Calculated properties

Q: What does SevenNet-l3i5 (machine-learned potential) give for tetragonal Mn2PdFe9 [P4/mmm]?
A: The lowest optical phonon at the zone centre (negative if imaginary) is 76.12 cm⁻¹.